According to r2SCAN meta-GGA, LuFeSi (Cmcm) (remark: doubtful: it relaxed to a cell whose proportions differ from the given one's by over 8%) has a density of electronic states g(E) within roughly 0.2 eV on either side of the Fermi level of 0.785 states/eV per atom, a spin polarization near the Fermi level of -3.90 %, a Hill shear modulus of 58.27 GPa, a VRH Young's modulus of 145.8 GPa, a maximum site-projected spin moment of 2.271 μB and an energy relative to the Pnma phase of -48.89 meV per atom.
At the HSE06 hybrid DFT level, BaCuTe2 (P4/nmm, tetragonal) ((001)-plane biaxial strain: +1%, cell clamped out of plane) shows a density of electronic states g(E) within roughly 0.2 eV on either side of the Fermi level of 0.183 states/eV per atom.
At the TM level, AsBaPb (P2_1/m, monoclinic) (with the lattice vectors of BaSbAs) (remark: doubtful) shows a density of electronic states g(E) within roughly 0.2 eV on either side of the Fermi level of 0.622 states/eV per atom.
According to DFT-LDA, CaRh3Si2 (P6/mmm) has a density of electronic states g(E) within roughly 0.2 eV on either side of the Fermi level of 0.283 states/eV per atom.
According to revTPSS, B2CNi2Y (I4/mmm, tetragonal) (shear strain of +1.5% between the [001] and [100] directions) has a density of electronic states g(E) within roughly 0.2 eV on either side of the Fermi level of 0.501 states/eV per atom.
At the MS2 level, rock-salt CdSe (+1.5% axial strain in the [001] direction) shows a density of electronic states g(E) within roughly 0.2 eV on either side of the Fermi level of 0.212 states/eV per atom, an avg. Fermi velocity vF of 3.419 10⁵ m/s, a strain energy per atom of 1.360 meV per atom and an axial stress under uniaxial loading (tensile positive) of 1.276 GPa.
At the OFR2 level, AlGa6La (P4/mmm, tetragonal) (remark: doubtful) shows a density of electronic states g(E) within roughly 0.2 eV on either side of the Fermi level of 0.375 states/eV per atom.
According to HSE06 hybrid DFT, LaPb2Pd (Cmcm, orthorhombic) (remark: doubtful: the k-mesh, or the interpolation on it, may be too coarse) has a density of electronic states g(E) within roughly 0.2 eV on either side of the Fermi level of 0.389 states/eV per atom.
At the DFT (PBEsol) level, MnS2Te (R-3m, rhombohedral) (-2% equibiaxial strain in (0001)) shows a density of electronic states g(E) within roughly 0.2 eV on either side of the Fermi level of 0.660 states/eV per atom, an avg. Fermi velocity vF of 4.205 10⁵ m/s, a spin polarization near the Fermi level of -36.52 %, a maximum site-projected spin moment of 2.017 μB, a Ku of -1.029 MJ/m³ and an orbital moment of the most magnetic element of 0.014 μB.
At the r2SCAN-L level, SbSc2Se (R-3m, rhombohedral) (-1.2% equibiaxial strain in (11-20)) shows a density of electronic states g(E) within roughly 0.2 eV on either side of the Fermi level of 0.506 states/eV per atom and an avg. Fermi velocity vF of 4.690 10⁵ m/s.
At the DFT (PBEsol) level, Co5Ni3 (Cmmm, orthorhombic) (+1.5% axial strain in the [100] direction) shows a density of electronic states g(E) within roughly 0.2 eV on either side of the Fermi level of 1.107 states/eV per atom, a spin polarization near the Fermi level of -72.57 %, a maximum site-projected spin moment of 1.647 μB, a strain energy per atom of 1.369 meV per atom and an axial stress under uniaxial loading (tensile positive) of 2.774 GPa.
According to GAM, Ru8Ga (I4/mmm) has a density of electronic states g(E) within roughly 0.2 eV on either side of the Fermi level of 0.930 states/eV per atom.
At the mBEEF level, GeLa2Ru4Sb3 (P-4m2, tetragonal) (with the lattice vectors of La2Ni4GeSb3) (remark: doubtful) shows a density of electronic states g(E) within roughly 0.2 eV on either side of the Fermi level of 0.597 states/eV per atom.
According to r2SCAN meta-GGA, FeMn2Nb (P4/mmm, tetragonal) (with the lattice vectors of NbRu2Fe) has a density of electronic states g(E) within roughly 0.2 eV on either side of the Fermi level of 1.061 states/eV per atom, an avg. Fermi velocity vF of 3.158 10⁵ m/s, a spin polarization near the Fermi level of -53.35 % and a maximum site-projected spin moment of 3.148 μB.
At the r2SCAN meta-GGA level, Ag4CoCuW2 (P4/mmm, tetragonal) (with the lattice vectors of W2CoPt4Cu) shows a density of electronic states g(E) within roughly 0.2 eV on either side of the Fermi level of 0.687 states/eV per atom, a spin polarization near the Fermi level of -42.84 % and a maximum site-projected spin moment of 2.131 μB.
According to OFR2, BiHfZn (I4/mmm, tetragonal) (shear strain of +4.5% between the [110] and [001] directions) has a density of electronic states g(E) within roughly 0.2 eV on either side of the Fermi level of 0.462 states/eV per atom.